## tetragonal intermetallic Sc3Pd12Al (P4/mmm)
r2SCAN results
mean Bader charge (Sc): 1.66 e
mean Bader charge (Pd): -0.56 e
mean Bader charge (Al): 1.69 e

## monoclinic intermetallic Y6CoAu2 (P2_1/c)
r2SCAN results
energy of formation: -0.42 eV per atom

## monoclinic HfVTe4 (hafnium vanadium telluride) (C2/m)
r2SCAN+rVV10 results
energy of formation: -0.69 eV per atom

## tetragonal Fe4MnSiB2 (I4/mcm)
r2SCAN results
states at the Fermi level per eV per atom of its element (Mn 3d): 0.45
states at the Fermi level per eV per atom of its element (Fe 3d): 0.68
states at the Fermi level per eV per atom of its element (Si 3p): 0.18
states at the Fermi level per eV per atom of its element (B 2p): 0.17